Computed values

formula & symmetry & system & theory & surface energy γ [J/m2] \\
\hline
SnZr2SiO8(100) & I-4m2, no. 119 & 6.8 Å film & rigid-ion Morse (force field) & 1.2 \\